Computed values

Formula; Space group; Case; Functional; Remark; Result
IGZO; P2/m, No. 10; Ga-site Ti (Ti(Ga)), chemically ordered cations, lowest-energy relaxed structure in each charge state; HSE06; not checked against measurements; "change in defect formation energy at -1.5% volumetric strain under hydrostatic deformation, charge state +1, Fermi level at the VBM 68 meV; change in defect formation energy at +1.5% volumetric strain under hydrostatic deformation, charge state +1, Fermi level at the VBM -64 meV; formation energy at -2% (001) biaxial strain relative to the unstrained crystal, charge state +1, Fermi level at the valence band maximum -134 meV; formation energy at +2% (001) biaxial strain relative to the unstrained crystal, charge state +1, Fermi level at the valence band maximum 149 meV; formation energy relative to the unstrained crystal at -1% strain under [100] uniaxial stress, charge +1, Fermi energy at the valence band edge -20 meV; formation energy relative to the unstrained crystal at +1% strain under [100] uniaxial stress, charge +1, Fermi energy at the valence band edge 19 meV"
bixbyite indium oxide; Ia3̄, No. 206; In-site Fe (Fe(In)), energetically preferred configuration in each charge state; HSE06; "the supercell may bias an open shell's anisotropy; not checked against measurements"; "change in defect formation energy at -1.5% volumetric strain under hydrostatic deformation, charge state +2, Fermi level at the VBM -143 meV; change in defect formation energy at +1.5% volumetric strain under hydrostatic deformation, charge state +2, Fermi level at the VBM 132 meV; formation energy shift for q = +2 at E_F = E_V under -2% in-plane biaxial strain on (001), energetically preferred orientation -134 meV; formation energy shift for q = +2 at E_F = E_V under +2% in-plane biaxial strain on (001), energetically preferred orientation 226 meV; strain-induced shift in formation energy for the lowest-energy defect orientation, uniaxial stress along [110], -1% strain, q = +2, E_F = E_VBM -50 meV; strain-induced shift in formation energy for the lowest-energy defect orientation, uniaxial stress along [110], +1% strain, q = +2, E_F = E_VBM 8 meV"
gallium nitride; -; Ga-site Pd (Pd(Ga)), energetically preferred configuration in each charge state; HSE06; "a doubtful electronic state; not checked against measurements"; "change in defect formation energy at -1.5% volumetric strain under hydrostatic deformation, charge state -1, Fermi level at the VBM 124 meV; change in defect formation energy at +1.5% volumetric strain under hydrostatic deformation, charge state -1, Fermi level at the VBM -121 meV; formation energy at +2% (001) biaxial strain relative to the unstrained crystal, charge state -1, Fermi level at the valence band maximum -395 meV; strain-induced shift in formation energy for the lowest-energy defect orientation, uniaxial stress along [100], -1% strain, q = -1, E_F = E_VBM -32 meV; strain-induced shift in formation energy for the lowest-energy defect orientation, uniaxial stress along [100], +1% strain, q = -1, E_F = E_VBM -117 meV"
zinc-blende boron nitride; -; B-site Cr (Cr(B)), energetically preferred configuration in each charge state; HSE06; not checked against measurements; "change in defect formation energy at -1.5% volumetric strain under hydrostatic deformation, charge state +1, Fermi level at the VBM 356 meV; change in defect formation energy at +1.5% volumetric strain under hydrostatic deformation, charge state +1, Fermi level at the VBM -345 meV; formation energy shift for q = +1 at E_F = E_V under -2% in-plane biaxial strain on (001), energetically preferred orientation 837 meV; formation energy shift for q = +1 at E_F = E_V under +2% in-plane biaxial strain on (001), energetically preferred orientation -541 meV; strain-induced shift in formation energy for the lowest-energy defect orientation, uniaxial stress along [110], -1% strain, q = +1, E_F = E_VBM 234 meV; strain-induced shift in formation energy for the lowest-energy defect orientation, uniaxial stress along [110], +1% strain, q = +1, E_F = E_VBM -139 meV"
aluminum nitride; -; N–N defect pair (Nᵢ–Nᵢ), energetically preferred configuration in each charge state; HSE06; not checked against measurements; "change in defect formation energy at -1.5% volumetric strain under hydrostatic deformation, charge state +2, Fermi level at the VBM 371 meV; change in defect formation energy at +1.5% volumetric strain under hydrostatic deformation, charge state +2, Fermi level at the VBM -358 meV; formation energy at -2% (001) biaxial strain relative to the unstrained crystal, charge state +2, Fermi level at the valence band maximum 768 meV; formation energy at +2% (001) biaxial strain relative to the unstrained crystal, charge state +2, Fermi level at the valence band maximum -696 meV; strain-induced shift in formation energy for the lowest-energy defect orientation, uniaxial stress along [100], -1% strain, q = +2, E_F = E_VBM 9 meV; strain-induced shift in formation energy for the lowest-energy defect orientation, uniaxial stress along [100], +1% strain, q = +2, E_F = E_VBM -178 meV"
silicon; -; O interstitial (Oᵢ), energetically preferred configuration in each charge state; HSE06; -; "formation energy relative to the unstrained crystal at -1.5% hydrostatic volume strain, defect charge 0 116 meV; formation energy relative to the unstrained crystal at +1.5% hydrostatic volume strain, defect charge 0 -114 meV; formation energy relative to the unstrained crystal at -2% biaxial strain in the (001) plane, most stable orientation, defect charge 0 191 meV; formation energy relative to the unstrained crystal at +2% biaxial strain in the (001) plane, most stable orientation, defect charge 0 -190 meV; change in defect formation energy at -1% strain under uniaxial stress along [110] for charge state 0, most favorable orientation -9 meV; change in defect formation energy at +1% strain under uniaxial stress along [110] for charge state 0, most favorable orientation -98 meV"
rhodium; -; substitutional S atom (S(Rh)); PBEsol; this method missed its lab check; "formation energy relative to the unstrained crystal at -1.5% hydrostatic volume strain 35 meV; formation energy relative to the unstrained crystal at +1.5% hydrostatic volume strain -45 meV; change in defect formation energy at -2% biaxial strain in the (111) plane, most favorable orientation -14 meV; change in defect formation energy at +2% biaxial strain in the (111) plane, most favorable orientation -163 meV; ΔE_form (-1% strain, uniaxial stress ∥ [100], most stable orientation) -4 meV; ΔE_form (+1% strain, uniaxial stress ∥ [100], most stable orientation) -36 meV"
alpha-quartz silica; P3₂21, No. 154; Si-site Al (Al(Si)), energetically preferred configuration in each charge state; HSE06; not checked against measurements; "change in defect formation energy at -1.5% volumetric strain under hydrostatic deformation, charge state -1, Fermi level at the VBM 32 meV; change in defect formation energy at +1.5% volumetric strain under hydrostatic deformation, charge state -1, Fermi level at the VBM -34 meV; formation energy at -2% (001) biaxial strain relative to the unstrained crystal, charge state -1, Fermi level at the valence band maximum 89 meV; formation energy at +2% (001) biaxial strain relative to the unstrained crystal, charge state -1, Fermi level at the valence band maximum -105 meV; strain-induced shift in formation energy for the lowest-energy defect orientation, uniaxial stress along [100], -1% strain, q = -1, E_F = E_VBM 5 meV; strain-induced shift in formation energy for the lowest-energy defect orientation, uniaxial stress along [100], +1% strain, q = -1, E_F = E_VBM -44 meV"
ferroelectric orthorhombic hafnium oxide; -; O-site F (F(O)), energetically preferred configuration in each charge state; HSE06; not checked against measurements; "change in defect formation energy at -1.5% volumetric strain under hydrostatic deformation, charge state +1, Fermi level at the VBM 10 meV; change in defect formation energy at +1.5% volumetric strain under hydrostatic deformation, charge state +1, Fermi level at the VBM -16 meV; formation energy at -2% (001) biaxial strain relative to the unstrained crystal, charge state +1, Fermi level at the valence band maximum 35 meV; formation energy at +2% (001) biaxial strain relative to the unstrained crystal, charge state +1, Fermi level at the valence band maximum -34 meV; formation energy relative to the unstrained crystal at -1% strain under [100] uniaxial stress, charge +1, Fermi energy at the valence band edge 23 meV; formation energy relative to the unstrained crystal at +1% strain under [100] uniaxial stress, charge +1, Fermi energy at the valence band edge -23 meV"
4H-silicon carbide; -; Si-site Tc (Tc(Si)), energetically preferred configuration in each charge state; HSE06; not checked against measurements; "change in defect formation energy at -1.5% volumetric strain under hydrostatic deformation, charge state -1, Fermi level at the VBM 150 meV; change in defect formation energy at +1.5% volumetric strain under hydrostatic deformation, charge state -1, Fermi level at the VBM -146 meV; formation energy at -2% (001) biaxial strain relative to the unstrained crystal, charge state -1, Fermi level at the valence band maximum 274 meV; formation energy at +2% (001) biaxial strain relative to the unstrained crystal, charge state -1, Fermi level at the valence band maximum -451 meV; strain-induced shift in formation energy for the lowest-energy defect orientation, uniaxial stress along [100], -1% strain, q = -1, E_F = E_VBM 0 meV; strain-induced shift in formation energy for the lowest-energy defect orientation, uniaxial stress along [100], +1% strain, q = -1, E_F = E_VBM -110 meV"
α-alumina; R3̄c, No. 167; Al-site Li (Li(Al)), energetically preferred configuration in each charge state; HSE06; "the supercell may bias an open shell's anisotropy; not checked against measurements"; "change in defect formation energy at -1.5% volumetric strain under hydrostatic deformation, charge state -1, Fermi level at the VBM 93 meV; change in defect formation energy at +1.5% volumetric strain under hydrostatic deformation, charge state -1, Fermi level at the VBM -102 meV; formation energy at -2% (001) biaxial strain relative to the unstrained crystal, charge state -1, Fermi level at the valence band maximum 108 meV; formation energy at +2% (001) biaxial strain relative to the unstrained crystal, charge state -1, Fermi level at the valence band maximum -411 meV; strain-induced shift in formation energy for the lowest-energy defect orientation, uniaxial stress along [100], -1% strain, q = -1, E_F = E_VBM 18 meV; strain-induced shift in formation energy for the lowest-energy defect orientation, uniaxial stress along [100], +1% strain, q = -1, E_F = E_VBM -72 meV"
iridium; -; substitutional W atom (W(Ir)); PBEsol; this method missed its lab check; "formation energy relative to the unstrained crystal at -1.5% hydrostatic volume strain 48 meV; formation energy relative to the unstrained crystal at +1.5% hydrostatic volume strain -47 meV; formation energy shift under -2% in-plane biaxial strain on (111) 103 meV; formation energy shift under +2% in-plane biaxial strain on (111) -89 meV; formation energy relative to the unstrained crystal at -1% strain under [100] uniaxial stress 13 meV; formation energy relative to the unstrained crystal at +1% strain under [100] uniaxial stress -14 meV"